| Crystal | Space group | System | Theory | Remark | Result |
|---|---|---|---|---|---|
| La₂AsTe | R3̄m | -1% biaxial strain in the (11-20) plane | HSE06 | - | volume 31.1 Å³/atom |
| lanthanum lutetium oxide (LaLuO₃) | P6̄m2 | - | r2SCAN | - | lattice constant a 6.100 Å; lattice constant c 3.100 Å; density 6.014 g/cm³; mean distance to the nearest neighbour 2.298 Å |
| chalcopyrite MgSiP2 | I-42d | - | PBEsol | - | bulk modulus 76 GPa |
| strontium calcium fluoride (SrCa₂F₆) | P3̄1m | - | vdW-DF3-opt2 | - | lowest optical phonon at the zone centre (negative if imaginary) 65.69 cm⁻¹ |
| HfPtS₃Se | P3m1 | - | BEEF-vdW | - | volume 23.8 Å³/atom |
| CsRbCu₂BrCl₃ | Cm | - | HSE06 | - | mean distance from the Cu site to its 4 nearest neighbours 2.419 Å |
| strontium zirconium titanium oxide (Sr₂ZrTiO₆) | Pm | - | r2SCAN+D3(BJ)-ATM | - | mean electronic relative permittivity 3.231; long-wavelength refractive index (mean over directions) 1.798 |
| BTeF | R3m | - | LDA | - | lowest optical phonon at the zone centre (negative if imaginary) 182.8 cm⁻¹ |
| intermetallic TiIrCoAl | F4̄3m | at 16 GPa | MS-PBEl | - | net magnetic moment 0.25 μB/atom |
| In6PSb3As2 | C2 | - | LDA | - | computed band gap 0.00 eV |
| 2H-Si₀.₅Ge₀.₅ | - | - | HSE06 | - | computed smallest direct gap 1.069 eV |
| intermetallic Lu₅In | P4/mmm | - | r2SCAN | - | bulk modulus 49 GPa |
| W₃Si₂Ge₄ | C2 | - | r2SCAN+rVV10 | - | formation energy 0.06 eV/atom |
| TlCu3S2 | C2/m | - | BEEF-vdW | - | computed smallest direct gap 0.584 eV |
| MgZn2SSe2 | I-4m2 | +3% biaxial strain in the (100) plane, other dimensions held | HSE06 | - | computed band gap 2.68 eV |
| CGe₃ | P4̄m2 | - | PET-OMat-S (machine-learned potential) | without LO-TO splitting | highest zone-center phonon frequency 533 cm-1 |
| magnesium thallium bismuth chloride (MgTlBiCl₆) | P312 | -2.4% biaxial strain in the (11-20) plane | r2SCAN+rVV10+SOC | - | volume 29.2 Å³/atom |
| scandium telluride (Sc₂Te) | P3̄m1 | - | revTPSS | - | density of states within about 0.2 eV of the Fermi level 1.576 states/eV per atom; mean Fermi velocity 1.686 10⁵ m/s |
| niobium vanadium carbide (NbV₂C₂) | R3̄m | - | r2SCAN | - | volume 11.1 Å³/atom |
| TaRhFe | P63/mmc | - | HSE06 | - | formation energy 0.05 eV/atom |
| TeO₂ | Fdd2 | at 10 GPa | r2SCAN | - | lowest optical phonon at the zone centre (negative if imaginary) 156.7 cm⁻¹ |
| cesium rubidium calcium arsenide (CsRbCa₂As₂) | P4mm | - | PBE0 | - | computed smallest direct gap 2.906 eV |
| intermetallic Ti₆PdPt | Pm3̄ | +2.25% biaxial strain in the (110) plane | EAM (force field) | - | volume 17.6 Å³/atom |
| In₃Al₂AsSb₄ | R3m | at 1 GPa | r2SCAN | - | lattice constant a 4.438 Å; lattice constant c 54.26 Å; density 5.169 g/cm³; mean distance to the nearest neighbour 2.656 Å; shortest distance from Al to its first shell of neighbours 2.447 Å; longest distance from Al to its first shell of neighbours 2.693 Å |